formula & space group & case & theory & remark & result \\
\hline
α-quartz SiO2(10-10) with 7.6 vicinal silanols per nm², after adsorbing 1.5 HCl per nm² & - & reaction HCl(g) → HCl(surface, split or whole), 1.31 nm² cell & (RPA+rSE)@PBEsol//r2SCAN+rVV10 & not checked against measurements & integral reaction energy at this coverage, averaged from zero coverage -0.32 eV \\
gallium vacancy near the interface of HfO$_{2}$ with the (0001) surface of GaN & - & 0.9 Å into the GaN from interface 1, the Ga face, (0001), of GaN against HfO2, at a site bonded to 3 N + 1 O & HSE06 & one site in one model & total spin magnetic moment (q = -2) 1 Bohr magnetons; closest N–N distance across the vacancy at charge -2 3.45 Å; highest Hirshfeld atomic spin density, on N, q = -2 0.76 Bohr magnetons \\
reaction Ir(MeCp)(cod)* → Ir(cyclo[C(CH2)CHCHCHCH])(cod)* + H* on Ir(111) precovered with 5.6 NH per nm² & - & 1.61 nm² cell, cod: 1,5-cyclooctadiene & RPBE//rev-vdW-DF2 & the layer has a lower arrangement that the search missed; the barrier may be too high, as the path starts above the reactants' lowest state; the search may have missed a lower arrangement of the layer; it binds differently on the clean surface & transition-state energy relative to that on the clean surface, both referenced to the gas phase 0.71 eV \\
one substitutional sulfur atom on the molybdenum sublattice 1.2 Å below the hexagonal MoSi$_{2}$(10-11) surface terminated by silicon & - & S relaxes off the site & rev-vdW-DF2 & this method missed its lab check on pure metals & substitution energy of S for Mo (S referenced to gas-phase H$_{2}$S minus H$_{2}$, Mo to solid Mo) 0.70 eV; segregation energy ΔE$_{seg}$ referenced to a like site 4.6 Å beneath the surface (negative values favour this site) -3.00 eV \\
the aqueous cleavage of the Si-N bond of SiF3-N(CH3)2 (a cluster model of SiCN) by HF & - & 3 further explicit waters, etchant at 1 mol/L, an alternative to the lowest path found, associative path & ωB97M-V/SMD//B3LYP-D4 & this method missed its lab check; rough, as a constrained structure stands in for a saddle; ωB97M-V's Si-N barriers are far below those from measured etch rates & ΔG‡ at 25 °C (maximum rise in G from the reactants or any prior minimum) 62.8 kJ/mol \\
Al$_{3}$Ru$_{2}$ & I4/mmm, tetragonal & - & PBEsol on rescaled r2SCAN geometries & not checked against measurements & area-normalized bulk ballistic conductance G$_{bal}$/A along [110] at room temperature 0.518 ×10¹⁵ S/m² \\
aqueous oxidation of the Si(OH)F-Si back bond at an edge site of an H-capped Si10 cluster modelling silicon (100), by H$_{2}$O$_{2}$ with HCl & - & 3 further explicit waters, etchant at 1 mol/L, its parts already together, multistep oxidation & ωB97M-V/C-PCM//B3LYP-D4 & this method missed its lab check & Gibbs free energy of association of the separated reactants into the reactant complex at 25 °C 14.4 kJ/mol; relative Gibbs energy of the intermediate adduct (25 °C, separated reactants taken as zero) 53.7 kJ/mol; Gibbs energy at 25 °C of the 2nd TS (forming bond Si–O, breaking bonds Si–Si and O–O, 2 hydrogen transfers) minus that of the separated reactants 68.5 kJ/mol; ΔG of the product complex vs. separated reactants (25 °C) -518.7 kJ/mol \\
bond scission in adsorbed SiF$_{3}$I yielding SiF$_{2}$I* + F* on the Ni/Si termination of NiSi(010) (Miller indices for b < a < c) & - & - & RPBE//rev-vdW-DF2 & not checked against measurements & Δ$_{r}$E for separately adsorbed species -0.76 eV \\
Sc(acac)3 adsorbed on Al/Sc-terminated Al3Sc(111) precovered with 10.3 Sc per nm² & - & 2.03 nm² cell, acac: acetylacetonate & optB88-vdW//rev-vdW-DF2 & the same calculation in rev-vdW-DF2 missed its lab check on clean surfaces; the surface itself rearranges; it may split as it lands & adsorption energy E$_{ads}$ (negative = bound) -11.99 eV \\
gaseous YI2(OH) & - & name: hydroxodiiodoyttrium & binary-encounter-Bethe (BEB) theory on G0W0 levels//ωB97X-D3(BJ) & not checked against measurements & maximum of the total ionization cross section σ$_{ion}$(E) for electron collisions 17.9 Å²; position of the maximum in the electron ionisation cross-section 58 eV \\
a-GaZnO (Ga:Zn = 2:1) & - & O atom (bonded to 2 Ga and 1 Zn; 3.07 Å from the defect) at interstitial H (charge +1; as a hydroxyl; nearest metals Ga at 2.4 Å, Ga at 2.6 Å, Zn at 2.6 Å, Ga at 2.6 Å and Zn at 3.2 Å) & r²SCAN & such values missed their lab check; a learned potential made the glass & NQCC C_Q for ¹⁷O 5.55 MHz; EFG asymmetry parameter η 0.87 \\
zinc-blende InP & F-43m & Ti migration by the interstitial mechanism, path: the lowest for long-range travel, charge +4 & GGA-PBEsol & the same calculation in r2SCAN missed its lab check & migration volume (positive if pressure raises the barrier) 3.8 Å3; rate of change of the diffusion barrier with equibiaxial tensile strain in the (001) plane -14 meV/%; smallest signed change in migration barrier per unit tensile strain over all orientations, uniaxial stress along [110] -16 meV/%; upper limit over orientations of the slope of hopping barrier versus tensile strain, uniaxial loading along [110] 3 meV/% \\
TiN/o-Hf$_{0.5}$Zr$_{0.5}$O$_{2}$/TiN stack in short circuit ((001)-oriented Pca2_1 film, Ti-terminated (111) electrodes) & - & 8 cation planes thick, ordered alloy, rock-salt TiN strained to fit the film, abrupt single-domain model, polarization counted from cubic fluorite, with V in place of all the outermost cations and 1/2 O added for each outermost cation at its top interface, polarized away from the top interface & RPBE on r2SCAN+rVV10 geometries & not checked against measurements; some inner layers became distorted; sensitive to spin; the reference film became distorted at an interface & top-contact Schottky barrier for electrons minus that of the stoichiometric contact 1.15 eV \\
Ne/1H-MoTe$_{2}$ (one Ne atom, pristine free-standing monolayer) & - & - & rev-vdW-DF2 on r2SCAN+rVV10 geometries & r2SCAN+rVV10 missed its lab check on the few such cases measured; partly strain, at r2SCAN+rVV10's lattice constant & potential energy at the permeation saddle point relative to infinite gas–sheet separation 5.42 eV; activation energy for permeation from the physisorbed state 5.45 eV; activation energy E$_{a}$ from the in-pore minimum to the highest point of the crossing path 0.39 eV \\
niobium diboride (NbB$_{2}$) & P6/mmm, hexagonal & silver on the niobium site & RPBE on r2SCAN geometries & not checked against measurements & defect formation energy of dissolved Ag, chemical potentials fixed by bulk Ag and bulk Nb 4.31 eV \\
an O vacancy with added 2 H near the interface of Al2O3 on GaN(0001) & - & 4.8 Å into the amorphous Al2O3 from interface 1, the Ga face, (0001), of GaN against Al2O3 & HISS & one site in one model; a metastable level in HSE06; the passivant doesn't stay bonded at the defect; a nearby site is lower; a lower state of another sort isn't counted; the same calculation in HSE06 missed its lab check & trap energy E$_{T}$ − E$_{V}$ for the +4/+3 transition, with respect to the GaN valence band 2.63 eV \\